With GGA-PBEsol, we obtain for the (100) surface of Y₃Sc₂InN₆ [C2/m] (10.0 Å slab) a surface energy per unit area of 2.4 J/m^2. Calculations on the (110) surface of Ba₄Bi₂S [C2/m] (8.9 Å slab) with HSE06 yield an electron affinity of 2.0 eV. With HSE06, we obtain for Vac(Si)⁰ (next to 4 Mo, 5 Si and 1 W) in TaWMoSi₆ [I4mm] (supercell size: 36 atoms) a DOS near EF (about ±0.4 eV) of 0.253 states/eV per atom. With BEEF-vdW, we obtain for Sn(Cu)⁰ (site 1 of 2) in AgCu₄AuSn₂ [Amm2] (supercell size: 32 atoms) a DOS near EF (about ±0.4 eV) of 0.269 states/eV per atom. With r²SCAN+rVV10, we obtain for Cr(V) (site 3 of 3) in Ba₂V₃O₉ [P2₁] (1/6 substitution) a cell spin magnetic moment of 3 μ_B. Calculations on Ba₂PtNi [R3m] with GGA-PBEsol yield a formation energy per atom of -0.4 eV per atom. Calculations on a neutral C interstitial in SrZn [Pnma] (32-atom cell, Sr-rich) with PET-OMAD-S (machine-learned potential) yield a formation energy of 1.7 eV. Calculations on C(B) in Pd₅Cu₅B₂ [F4̄3m] (1/4 substitution) with HISS yield a DOS near EF (about ±0.4 eV) of 0.203 states/eV per atom. Calculations on Ga3Al2P4Sb [R3m] with SCAN+rVV10 yield a calculated minimum vertical band gap of 0.183 eV. Calculations on the (001) surface of BaSiSe₃ [C2/m] (21.3 Å slab) with LDA (remark: doubtful: it includes the strain energy of another functional's geometry) yield a surface energy per unit area of 0.2 J/m^2. Calculations on Vac(Al)⁰ in Pd₅Au₂Al [I4/mmm] (32 atoms per supercell, pure elements as reference) with PET-OMat-S (machine-learned potential) yield a formation energy of 3.8 eV. With r²SCAN+D3(BJ), we obtain for a nanosheet of Ni₅AsTe₂ [I4/mmm] (2-layer stack) a cleaving energy of 0.6 J/m^2. Calculations on rubidium dibromoiodide [C2/m] with DSH yield a calculated electronic band gap of 3.9 eV. Calculations on Co(Nb)⁰ in NbCo₄Cu [F4̄3m] (24 atoms per supercell, pure elements as reference) with LDA (remark: doubtful: it includes the strain energy of another functional's geometry) yield a formation energy of 3.2 eV. Calculations on Co(C) in monoclinic silver carbonate (1/6 substitution) with r²SCANh yield a calculated largest energy gap near the Fermi level of 1.023 eV and a highest spin magnetic moment among all atomic sites of 2.928 μ_B. As measured, undoped Ag2CO3 (monoclinic, P21/m) has a band gap of 2.5 eV. Calculations on Ba(K) in KCuS [P6₃/mmc] (1/8 substitution) with r²SCAN yield an a-axis length of 3.969 Å, a lattice constant c of 9.527 Å, an average distance from the dopant site to its 12 nearest neighbors of 3.296 Å and a change in cell volume per atom of 0.855 %. With HSE06, we obtain for the (010) surface of Ga5PAs3Sb [Imm2] (6.1 Å film) an ionisation energy of 5.1 eV. With r²SCAN+rVV10, we obtain for the (110) surface of ScAlN2 [P4/nmm] (10.8 Å film) an electron affinity of 2.7 eV. With vdW-DF2, we obtain for V substituting for Ti in Zr3Ti3NiSb2 [P31m] (1 in 9) a DOS near EF (about ±0.4 eV) of 1.044 states/eV per atom. With GGA-PBEsol, we obtain for the (110) surface of RbKMnF6 [F-43m] (11.8 Å film) an electron affinity of 4.8 eV. With SevenNet-l3i5+D3(BJ) (machine-learned potential), we obtain for RbNa2Au3BiSb [R3m] a volume of 27 Å³ per atom. With PBEsol+DMFT, we obtain for a neutral Co-on-Ir antisite (next to 8 Ir and 5 Si) in Ir3CoSi2 [Pmc21] (24-atom cell) a largest lasting magnetic moment of any d shell in the paramagnetic regime of 0.515 μ_B and a largest unscreened (instantaneous) d-shell local moment of 1.487 μ_B. With GGA-PBEsol, we obtain for Vac(Y)⁰ in YTi₂Rh₂ [I4/mmm] (supercell size: 25 atoms) a DOS near EF (about ±0.4 eV) of 0.885 states/eV per atom. Calculations on the (100) surface of YScAs [P4/nmm] (4.1 Å slab) with HSE06 yield an electron work function of 3.4 eV.